{"compound": "Fe3Co2Pt (10-10) surface", "space_group": "P-3m1", "system": "7.0 Å thick layer", "method": "DFT (r2SCAN)", "remark": "doubtful: the result may have an error that comes from the set-up or the analysis", "maximum local spin moment [μ_B]": 3.309}
{"compound": "Cs2NaMnH6 (11-20) surface", "space_group": "P-3m1", "system": "6.2 Å thick layer", "method": "MS0", "maximum local spin moment [μ_B]": 1.956}
{"compound": "Sr4MoAlO8", "space_group": "Cmmm", "system": "neutral aluminum self-interstitial (Al_{i}), supercell of 28 atoms", "method": "DFT (r2SCAN)", "remark": "doubtful: differences from other cells or methods may come from unequal k-meshes, smearings or other settings", "maximum local spin moment [μ_B]": 1.438}
{"compound": "Y2CrMnO6", "space_group": "P21/c", "method": "DFT-PBEsol", "remark": "not the ground state", "maximum local spin moment [μ_B]": 3.299}
{"compound": "V2Ti2O7", "space_group": "C2/m", "method": "r²SCAN+rVV10", "maximum local spin moment [μ_B]": 1.626}
{"compound": "Sr2CuFeO3S (100) surface", "space_group": "P4/nmm", "system": "7.7 Å thick layer", "method": "hybrid DFT (HSE06)", "maximum local spin moment [μ_B]": 4.048}
{"compound": "Pu2Ni2Sn (100) surface", "space_group": "P4/mbm", "system": "3.5 Å thick layer", "method": "DFT-PBEsol", "remark": "not the ground state; doubtful: the result may have an error that comes from the set-up or the analysis", "maximum local spin moment [μ_B]": 4.834}
{"compound": "NaAl11N12", "space_group": "R3", "system": "distant pair", "method": "DFT-PBEsol", "maximum local spin moment [μ_B]": 0.303}
{"compound": "BaH2SiP4O14", "space_group": "P-1", "system": "oxygen-site nitrogen (N_{O}) (site 5 of 7), 7.14% N substitution", "method": "DFT-PBEsol", "remark": "doubtful: the result may have an error that comes from the set-up or the analysis", "maximum local spin moment [μ_B]": 0.280}
{"compound": "MnBiS2Cl (010) surface", "space_group": "Pnma", "system": "7.7 Å thick layer", "method": "hybrid DFT (HSE06)", "remark": "not the ground state", "maximum local spin moment [μ_B]": 4.525}
{"compound": "Rb2Co2NiS4 (110) surface", "space_group": "Fmmm", "system": "4.9 Å thick layer", "method": "r²SCAN+rVV10", "maximum local spin moment [μ_B]": 1.867}
{"compound": "Al3BN2P2", "space_group": "P-4m2", "system": "neutral N vacancy, 64-atom cell", "method": "hybrid DFT (HSE06)", "remark": "doubtful: the result may have an error that comes from the set-up or the analysis", "maximum local spin moment [μ_B]": 0.065}
{"compound": "ordered Sc0.5In0.5N", "space_group": "P4mm", "system": "neutral indium vacancy (V_{In}) (site 1 of 3), supercell of 48 atoms", "method": "vdW-DF2", "maximum local spin moment [μ_B]": 0.115}
{"compound": "MnRh2S4", "space_group": "I41/amd", "method": "AM05+U", "maximum local spin moment [μ_B]": 4.415}
{"compound": "TiSn4S10", "space_group": "P-3m1", "system": "tin-site indium (In_{Sn}) (site 2 of 2), sublattice concentration 1/16", "method": "r²SCAN+rVV10", "maximum local spin moment [μ_B]": 0.132}
{"compound": "K3Ir2O6", "space_group": "R-3", "system": "neutral Ir vacancy (site 2 of 3), 44-atom cell", "method": "rSCAN", "remark": "doubtful: differences from other cells or methods may come from unequal k-meshes, smearings or other settings", "maximum local spin moment [μ_B]": 1.267}
{"compound": "CoOsF6 (11-20) surface", "space_group": "R-3", "system": "7.8 Å thick layer", "method": "hybrid DFT (HSE06)", "maximum local spin moment [μ_B]": 2.721}
{"compound": "BaReF6 (11-20) surface", "space_group": "R-3m", "system": "7.5 Å thick layer", "method": "hybrid DFT (HSE06)", "maximum local spin moment [μ_B]": 1.759}
{"compound": "calcium tungsten oxide", "space_group": "C2/c", "system": "calcium-site lutetium (Lu_{Ca}), sublattice concentration 1/4", "method": "optB88-vdW", "remark": "doubtful: differences from other cells or methods may come from unequal k-meshes, smearings or other settings", "maximum local spin moment [μ_B]": 0.550}
{"compound": "ReCl2Br2", "space_group": "Immm", "method": "rVV10", "maximum local spin moment [μ_B]": 0.851}
{"compound": "MgScCrS4", "space_group": "Imma", "method": "r²SCAN+rVV10", "maximum local spin moment [μ_B]": 2.895}
{"compound": "BaLaMnNbO6", "space_group": "P1", "method": "DFT-PBEsol", "remark": "not the ground state", "maximum local spin moment [μ_B]": 4.105}
{"compound": "thallium manganese trichloride (010) surface", "space_group": "Pnma", "system": "7.5 Å thick layer", "method": "DFT-PBEsol", "maximum local spin moment [μ_B]": 4.348}
{"compound": "wolframite-type MgWO4", "space_group": "P2/c", "system": "Br substituting for O (next to 1 W), 1 in 16", "method": "hybrid DFT (HSE06)", "remark": "doubtful: differences from other cells or methods may come from unequal k-meshes, smearings or other settings", "maximum local spin moment [μ_B]": 0.442}